Simulation summary

We ran r2SCAN+D3(BJ) on Pt₅PdS₁₂ in C2/m (uniaxial strain ε = +0.8% along [100]) and found that its energy relative to the unstrained cell is 0.584 meV/atom and its uniaxial stress, positive in tension is 1.262 GPa.
We ran DFT (r2SCAN) on Mg₂TiSiN₄ in Pmn2₁ (+1.5% (001) biaxial strain, out-of-plane dimension fixed) and found that its energy relative to the unstrained cell is 6.086 meV/atom and its mean in-plane stress, positive in tension is 5.827 GPa.
We ran GFN1-xTB (tight binding) on a sheet of GaB3N2P2 (-1% uniaxial strain in its plane, at right angles to a shortest lattice vector) and found that its energy relative to the unstrained cell is 1.008 meV/atom and its uniaxial stress, positive in tension is -1.573 N/m.
We ran PET-OMat-S (machine-learned potential) on CaNi₃Si₂ in P6/mmm ((101̄0) biaxial strain, ε = +2%) and found that its energy relative to the unstrained cell is 8.322 meV/atom and its mean in-plane stress, positive in tension is 4.603 GPa.
When TiNbMo₁₄ in Cmmm (uniaxial strain ε = +3% along [001]) is calculated with DFT (PBEsol) (remark: doubtful), the energy relative to the unstrained cell is 11.71 meV/atom.
We ran PET-MAD-S 1.6+D3(BJ) (machine-learned potential) on HfZr₂Se₆ in P3̄1c ((0001) biaxial strain, ε = -1%) and found that its energy relative to the unstrained cell is 2.206 meV/atom and its mean in-plane stress, positive in tension is -1.390 GPa.
We ran DFT (PBEsol) on CrCo₂PdN in P4/mmm (uniaxial strain ε = +0.8% along [001]) (remark: doubtful: two programs disagree under PBEsol) and found that its energy relative to the unstrained cell is 0.861 meV/atom and its uniaxial stress, positive in tension is 3.116 GPa.
We ran SevenNet-l3i5 (machine-learned potential) on UFe₂Si₂ in I4/mmm (+2.25% (001) biaxial strain, out-of-plane dimension fixed) and found that its energy relative to the unstrained cell is 17.93 meV/atom and its mean in-plane stress, positive in tension is 8.498 GPa.
We ran EAM (force field) on TiW2Mo4Al in R3m (+2% uniaxial strain along [0001]) and found that its energy relative to the unstrained cell is 4.894 meV/atom and its uniaxial stress, positive in tension is 4.760 GPa.
When MoSeTe in Cm (-1.5% biaxial strain in the (100) plane, other dimensions held) is calculated with r2SCAN+rVV10, the energy relative to the unstrained cell is 6.792 meV/atom and the mean in-plane stress, positive in tension is -3.030 GPa.
We ran DFT (r2SCAN) on YTaO₄ in Cmc2₁ (+3% uniaxial deformation along [001], cell otherwise fixed) and found that its energy relative to the unstrained cell is 8.296 meV/atom and its uniaxial stress, positive in tension is 6.938 GPa.
When SrNiMnGe₂ in I4̄m2 (-1.5% (110) biaxial strain, out-of-plane dimension fixed) is calculated with GAM (remark: doubtful), the energy relative to the unstrained cell is 4.953 meV/atom and the mean in-plane stress, positive in tension is -2.289 GPa.
When GeSnTe2 in P4/mmm (+3% shear strain between [001] and [110]) is calculated with PET-OMat-S (machine-learned potential), the energy relative to the unstrained cell is 1.075 meV/atom and the shear stress is 0.377 GPa.
When Mn₅Co₆Si in Immm ((001) biaxial strain, ε = +1.5%) is calculated with DFT (PBEsol) (remark: doubtful), the energy relative to the unstrained cell is 6.757 meV/atom.
When Co₉B₂Ge₄ in I4̄2m (uniaxial strain ε = +3% along [001]) is calculated with SevenNet-0 (machine-learned potential), the energy relative to the unstrained cell is 4.719 meV/atom and the uniaxial stress, positive in tension is 4.583 GPa.
We ran DFT (PBEsol) on Ga₄Al₂As₃Bi₃ in P3m1 (+1.8% [112̄0]/[0001] shear strain) and found that its energy relative to the unstrained cell is 0.679 meV/atom and its shear stress is 0.444 GPa.
We ran DFT (r2SCAN) on In₅GaAs₂Sb₄ in Cm ((010) biaxial strain, ε = -0.5%) and found that its energy relative to the unstrained cell is 0.498 meV/atom and its mean in-plane stress, positive in tension is -0.459 GPa.
We ran DFT (PBEsol) on Mg₂FeH₆ in Fm3̄m (+6.75% [110]/[001] shear strain) and found that its energy relative to the unstrained cell is 6.454 meV/atom and its shear stress is 4.315 GPa.
When In2Al5P5Sb2 in R3m (+3% uniaxial strain along [11-20], other dimensions held) is calculated with DFT (PBEsol), the energy relative to the unstrained cell is 7.822 meV/atom and the uniaxial stress, positive in tension is 3.391 GPa.
When Hg₂Cd₃Se₄Te in Imm2 ((100) biaxial strain, ε = -2%) is calculated with MACE-MPA-0 (machine-learned potential), the energy relative to the unstrained cell is 4.850 meV/atom and the mean in-plane stress, positive in tension is -1.216 GPa.
When Ga₂STe₂ in Imm2 (+1.5% (100) biaxial strain, out-of-plane dimension fixed) is calculated with PET-OMAD-S+D3(BJ) (machine-learned potential), the energy relative to the unstrained cell is 3.295 meV/atom and the mean in-plane stress, positive in tension is 1.300 GPa.
When double perovskite Sr₂AlNbO₆ (uniaxial strain ε = +1.2% along [111]) is calculated with DFT (PBEsol), the energy relative to the unstrained cell is 1.516 meV/atom and the uniaxial stress, positive in tension is 3.445 GPa.
We ran vdW-DF2 on GaIn₄As₂Sb₃ in I4̄m2 (uniaxial strain ε = +2% along [100]) and found that its energy relative to the unstrained cell is 1.651 meV/atom and its uniaxial stress, positive in tension is 0.818 GPa.
We ran DFT (PBEsol) on Cd3HgS2Se2 in R3m (+1.6% biaxial strain in the (11-20) plane) and found that its energy relative to the unstrained cell is 3.220 meV/atom and its mean in-plane stress, positive in tension is 1.322 GPa.
When RbYS₂ in R3̄m (+3.6% [112̄0]/[0001] shear strain) is calculated with DFT (PBEsol), the energy relative to the unstrained cell is 3.033 meV/atom and the shear stress is 1.020 GPa.
We ran DFT (PBEsol) on D019 Fe₃Ga in P6₃/mmc (uniaxial strain ε = -1% along [0001]) and found that its energy relative to the unstrained cell is 1.106 meV/atom and its uniaxial stress, positive in tension is -2.629 GPa.
We ran MACE-MPA-0 (machine-learned potential) on Zr₄Ir₄Si₃Ge in Pm (uniaxial strain ε = -1.5% along [100]) and found that its energy relative to the unstrained cell is 2.329 meV/atom and its uniaxial stress, positive in tension is -3.011 GPa.
When SiO₂ in Cc ((001) biaxial strain, ε = +1.5%) is calculated with Tersoff (force field), the energy relative to the unstrained cell is 3.178 meV/atom and the mean in-plane stress, positive in tension is 2.155 GPa.
When epsilon-TaN in P6̄2m (+3.6% [11̄00]/[112̄0] shear strain) is calculated with PET-OMAD-S (machine-learned potential), the energy relative to the unstrained cell is 6.658 meV/atom and the shear stress is 5.120 GPa.
When α-PbO in P4/nmm (-1% uniaxial strain along [110]) is calculated with DFT (LDA), the energy relative to the unstrained cell is 0.847 meV/atom and the uniaxial stress, positive in tension is -1.434 GPa.
When In₂SbAs in P4̄m2 (uniaxial strain ε = +1% along [110]) is calculated with DFT (r2SCAN), the energy relative to the unstrained cell is 0.323 meV/atom and the uniaxial stress, positive in tension is 0.397 GPa.
We ran PET-OMAD-S+D3(BJ) (machine-learned potential) on 87R-SiC ((0001) biaxial strain, ε = +1.6%) and found that its energy relative to the unstrained cell is 9.285 meV/atom and its mean in-plane stress, positive in tension is 8.837 GPa.